Calculated properties

Crystal  Space group  Method  Result
SnGe3Si2N8  Imm2  PET-OMat-S (machine-learned potential)  modulus of rigidity (Hill average) 159.6 GPa; polycrystalline Young's modulus (Hill) 385.9 GPa; νH 0.209; Vickers hardness (empirical model) 24.10 GPa; longitudinal wave speed cL in a polycrystal 8.581 km/s; aggregate shear-wave velocity VS 5.204 km/s
AuNiPdSn  P3m1  SevenNet-l3i5 (machine-learned potential)  modulus of rigidity (Hill average) 10.63 GPa; polycrystalline Young's modulus (Hill) 30.75 GPa; elastic modulus C11 102.8 GPa; elastic modulus C12 88.96 GPa; elastic modulus C13 78.57 GPa; elastic modulus C33 174.7 GPa
Pb2SnSSe2  Immm, No. 71  DFT-PBE  modulus of rigidity (Hill average) 29.11 GPa; polycrystalline Young's modulus (Hill) 72.76 GPa; νH 0.250; longitudinal wave speed cL in a polycrystal 3.538 km/s; aggregate shear-wave velocity VS 2.043 km/s; Debye temperature ΘD from the average sound velocity 220.6 K
VFeSi  F-43m  PET-OMat-S (machine-learned potential)  modulus of rigidity (Hill average) 69.40 GPa; polycrystalline Young's modulus (Hill) 184.0 GPa; elastic modulus C11 268.6 GPa; elastic modulus C12 129.0 GPa; elastic modulus C44 69.13 GPa; νH 0.325